1. trigonal PbMn5S6 in P3m1: PET-OMat-S (machine-learned potential) volume 24.2 Å³ per atom
2. trigonal Li14MnCuO9 in P3: DFT-HSE06 largest spin moment on one atom 3.937 μB
3. tetragonal IrRhNi4Al6 in I4mm: PET-OMat-S (machine-learned potential) (remark: without LO-TO splitting) highest zone-center phonon 366 cm⁻¹
4. monoclinic S in P2_1/c, biaxially strained by -3.6% in the (100) plane: HSE06+D3(BJ) calculated smallest direct gap 3.333 eV